Calculated properties

Compound, System, Functional, Remark, Closest approach of the molecule's Al to any inhibitor H atom [Å], Precursor Al height above the top non-hydrogen atom of the undisturbed layer [Å], net QTAIM (Bader) charge of the adsorbed species [e]
bare Mo(110), "triisobutylaluminium adsorbed on a full inhibitor layer of (dimethylamino)trimethylsilane (bound by SiMe3(NMe2) → SiC5H14N* + ½ H2; 2.0 per nm²), 1.54 nm² cell", r2SCAN+rVV10, -, 2.77, 1.5, -0.01
bare W(110), "triethylaluminium adsorbed on a full inhibitor layer of butanethiol (bound by BuSH → C4H9S* + ½ H2; 6.1 per nm²), less one molecule per cell,, 1.48 nm² cell", r2SCAN+rVV10, the reference layer relaxed to a lower form, 2.45, 2.2, 0.01